With DFT-PBE, we obtain for ordered In0.25Ga0.75P (P3m1, no. 156) a me* of 0.16 m_e.

With revTPSS, we obtain for Li2GeTeO6 (R3, no. 146) (constrained to the Li2ZrTeO6 lattice) a me* of 0.51 m_e.

With PBE+D3(BJ), we obtain for Ga8Te2Se5S (P3m1, no. 156) (uniaxial strain ε = -0.5% along [11-20]) a me* of 0.12 m_e.

With DFT-r2SCAN, we obtain for Ga3AlSbP3 (R3m, no. 160) a me* of 0.18 m_e.